| Crystal | Space group | System | Functional | Remark | Result |
|---|---|---|---|---|---|
| monoclinic AgCu4F8 | C2/m, no. 12 | - | PBEsol | doubtful: the average over energy may be far from the value at the Fermi level itself, and can even change the other way | DOS within ~0.4 eV of EF 0.378 states/eV per atom; spin polarization P close to the Fermi level -98.29 % |
| Pd2In | C2/m | (110) surface, 3.7 Å film | HSE06 | doubtful | DOS within ~0.2 eV of EF 0.223 states/eV per atom |
| Y2NiIn | - | (110) thin film, ~7 Å thick, indexed on the ordered crystal's axes | PBEsol | - | E_vac − EF 3.4 eV |
| tetragonal AgIn4AlTe8 | P-42m, no. 111 | Bi(Te) (next to 1 Ag and 2 In), 1 out of 16 | PBEsol | doubtful | M_tot per cell 0.329 Bohr magnetons; largest single-site spin moment (m_max) 0.073 Bohr magnetons |
| orthorhombic CaIrIn2 | Cmcm, no. 63 | (001) face, 8.0 Å slab | r2SCAN | - | E_vac − EF 3.8 eV |
| HfPd6Al | P4/mmm | Ag substituting for Pd (next to 4 Hf and 8 Pd), 1 in 24 | r2SCAN+rVV10 | doubtful | DOS within ~0.4 eV of EF 0.355 states/eV per atom |
| mullite-type Bi2Al4O9 | - | As(O) (site 3 of 4), 1 out of 18 | r2SCAN | - | lattice parameter along the a axis 8.181 angstrom; cell length b 8.088 angstrom; lattice parameter c 5.805 angstrom; average distance from the impurity site to the 3 nearest atoms 2.480 angstrom; change in average atomic volume 7.093 % |
| orthorhombic Li2SiO3 (dilithium metasilicate) | Cmc21, no. 36 | (110) face, 9.3 Å slab | PBEsol | - | CBM depth below vacuum 1.5 eV |
| monoclinic PdAuBi4 | P21/c, no. 14 | (010) face, 6.8 Å slab | HSE06 | - | E_vac − EF 4.2 eV |
| Ni5PtAl2 | I4/mmm | - | HSE06 | - | DOS within ~0.4 eV of EF 0.208 states/eV per atom; spin polarization P close to the Fermi level -7.49 %; largest single-site spin moment (m_max) 0.646 Bohr magnetons; alloy formation enthalpy from the Pm-3m parent compounds Ni3Al and Pt3Al -48.97 meV atom⁻¹ |
| hexagonal Ta2RuFe3 | P63/mmc, no. 194 | V(Fe)[0], 36-atom simulation cell, with respect to the elemental phases | r2SCAN | - | formation energy E_f 1.9 eV |
| tetragonal La4Au6CuAgAl8 | I-42m, no. 121 | - | HSE06 | - | formation enthalpy -0.7 eV per atom |